Task: estimate the r2SCANh result for ScIn3S6 (I41/amd).
Answer: atomic volume 24 A^3/atom

Q: What does r2SCAN+U give for ZnNi9O10 (P-1)?
A: The atomic volume is 9 A^3/atom.

Task: estimate the DFT-r2SCAN result for Hf4BN2 (Cmcm).
Answer: atomic volume 14 A^3/atom

Task: estimate the DFT-r2SCAN result for Ti5ZnGa3 (P63/mcm).
Answer: atomic volume 16 A^3/atom

Q: What does DFT-r2SCAN give for Ta4BeB3 (Pmm2)?
A: The atomic volume is 12 A^3/atom.

Q: What does DFT-r2SCAN give for NaSrP (P-62m)?
A: The atomic volume is 25 A^3/atom.

Q: What does DFT-r2SCAN give for Nb3S4 (P63/m)?
A: The atomic volume is 19 A^3/atom.

Task: estimate the DFT-r2SCAN result for Y3CoO6 (Cmc21).
Answer: atomic volume 13 A^3/atom